Calculated properties

According to DFT-r2SCAN, ScCoB4 [Pbam] has a K0 of 235 GPa.

At the DFT-r2SCAN level, HfTi2O [Cmmm] shows a K0 of 161 GPa.

According to r2SCAN+U, AlWO4 [C2/m] has a K0 of 265 GPa.

At the r2SCAN+rVV10 level, AgAuF5 [C2] shows a K0 of 36 GPa.